Computed values

With SOGGA, we obtain for the neutral V(Ru) defect in tetragonal intermetallic Ta3Ru2Al (space group #123) (24-atom cell, μi = μi(pure element)) (remark: doubtful: it includes the strain energy of another functional's geometry) a formation energy of 2.6 eV.

Calculations on Cu substituting for Pt in Cs2PtF6 (space group Fm-3m) (1 in 4) with PET-OMat-S+D3(BJ) (machine-learned potential) yield a substitution energy of 1.2 eV.

Calculations on the Au(Cd) defect (next to 2 S and 2 Se) in orthorhombic ZnCd3S3Se (space group #38) (1 out of 12) with LDA (remark: doubtful: the moment doesn't fit the electron count, so bands are partly filled on this k-mesh) yield a M_tot per cell of 0.802 μB and a largest single-site spin moment (m_max) of 0.167 μB.

Calculations on the Al(Ge) defect in tetragonal GeSiO4 (space group #82) (1 out of 5) with r2SCAN yield a M_tot per cell of 1 μB and a largest single-site spin moment (m_max) of 0.152 μB.

With PBEsol, we obtain for BaPtZn (space group P63/mmc) an electronic density of states near the Fermi level (within about 0.4 eV) of 0.439 states/eV per atom.

With PBEsol, we obtain for the (0001) surface plane of hexagonal intermetallic VCo3 (space group #194) (6.0 Å thick film) (remark: doubtful) an electron work function of 5.1 eV.

As measured, undoped In2Ge2O7 (C2/m) has a band gap of 4.43 eV. With HISS, we obtain for Pb substituting for Ge in thortveitite-type In2Ge2O7 (space group C2/m) (1 in 6) a calculated largest spacing between adjacent energy levels near the Fermi level of 4.492 eV and a calculated HOMO-LUMO energy gap ΔEHL of 4.492 eV.

With PBEsol, we obtain for the (100) surface of SrMn2C2 (space group I4/mmm) (7.1 Å film) a surface energy of 2.0 J/m^2.

Calculations on the (010) surface plane of monoclinic AgHg2InS4 (silver mercury indium sulfide) (space group #8) (6.2 Å thick film) with HSEsol (remark: doubtful: it includes the strain energy of another functional's geometry) yield a surface energy of 0.3 J/m^2.

Calculations on a neutral W-on-Mo antisite (site 2 of 2) in WTiMo2S8 (space group P3m1) (36-atom cell) with MGGAC yield an electronic density of states near the Fermi level (within about 0.4 eV) of 0.139 states/eV per atom.

Calculations on BaVNiAsP (space group C2221) with PET-OMat-S (machine-learned potential) yield a cell volume per atom of 20 Å³/atom.

Calculations on the (100) surface plane of tetragonal CaCoMnGe2 (calcium cobalt manganese germanide) (space group #119) (5.9 Å thick film) with GAM (remark: doubtful: it includes the strain energy of another functional's geometry) yield a surface energy of 1.0 J/m^2.

Calculations on the Bi(Te) defect in a sheet of Ag2TeI6 (1 out of 4) with r2SCAN yield a substitution energy of -1.0 eV.

With r2SCAN, we obtain for tetragonal intermetallic V4Co5 (space group #139) a lattice constant a of 7.631 Å, a c lattice constant of 3.489 Å, a density ρ of 8.147 g/cm3, a mean distance to the closest neighbouring atom of 2.412 Å and a minimum nearest-neighbour distance of 2.396 Å.

With r²SCAN+rVV10, we obtain for Mg substituting for Hf in HfSe3 (space group P21/m) (12.5% Mg) a lattice constant a of 5.429 Å, a lattice constant b of 3.689 Å, a c lattice constant of 9.552 Å and a per-atom volume change ΔV/V0 of 0.407 %.

Calculations on orthorhombic MnW3Fe2B4 (manganese tungsten iron boride) (space group #38) with PBEsol yield a density ρ of 12.80 g/cm3, a mean distance to the closest neighbouring atom of 2.077 Å, a lattice constant a of 3.140 Å, a lattice constant b of 7.974 Å, a c lattice constant of 7.891 Å and an average distance from Mn to its 6 nearest neighbors of 2.228 Å.

With PBEsol+DMFT, we obtain for the W(Nb) defect in tetragonal intermetallic TiTaNb2Co8 (space group #115) (1 out of 4) a maximum PM-phase persistent d-shell moment of 0.245 μB and a largest instantaneous d-shell magnetic moment of 1.752 μB.

Calculations on the (100) surface of BaMg2AgZn (space group I4mm) (4.6 Å film) with HSE06 (remark: doubtful) yield an electronic density of states near the Fermi level (within about 0.2 eV) of 0.488 states/eV per atom.

Calculations on La substituting for Lu in LuCuSi (space group P63/mmc) (1 in 8) with rev-vdW-DF2 yield an electronic density of states near the Fermi level (within about 0.4 eV) of 0.400 states/eV per atom.

With evGW@r²SCAN, we obtain for orthorhombic SnSi3Ge4C8 (space group #42) a calculated Eg of 2.3 eV.

Calculations on a neutral O interstitial in Ti2WCu (space group P4/mmm) (32-atom cell) with r2SCAN yield an electronic density of states near the Fermi level (within about 0.4 eV) of 0.865 states/eV per atom.

With r2SCAN, we obtain for the B(Be) defect in tetragonal Cd2BeSeTe2 (space group #119) (1 out of 5) a lattice constant a of 4.261 Å, a c lattice constant of 18.89 Å, a ⟨dNN⟩ (dopant site, 4-fold coordination) of 2.412 Å and a per-atom volume change ΔV/V0 of -0.206 %.

Calculations on the (010) surface plane of orthorhombic KCNS (space group #57) (13.1 Å thick film) with revTPSS yield a calculated Eg of 4.3 eV.

With mBEEF, we obtain for the Re(W) defect in tetragonal tungsten digermanide (space group #139) (1 out of 9) (remark: doubtful: it includes the strain energy of another functional's geometry) a substitution energy of 0.2 eV.